First-principles data

Calculations on SrRhP in P6₃/mmc, hexagonal with r2SCAN+rVV10 yield a volumetric mass density of 5.78 g cm⁻³, a decomposition energy (negative if stable) of 119 meV per atom, a cohesive energy per atom of 4.80 eV per atom and a density of states at the Fermi energy of 0.94 per eV per atom.
Calculations on Fe₃NiAs₄ in P2₁/m, monoclinic with DFT-r2SCAN yield a volumetric mass density of 7.89 g cm⁻³ and a cohesive energy per atom of 3.85 eV per atom.
Calculations on K₂MnPdCl₆ in I4/m, tetragonal with r2SCAN+U yield a volumetric mass density of 2.96 g cm⁻³ and a decomposition energy (negative if stable) of 47 meV per atom.
With r2SCAN+U, we obtain for RbCuFeF₆ in P1, triclinic a volumetric mass density of 3.81 g cm⁻³ and a decomposition energy (negative if stable) of 4 meV per atom.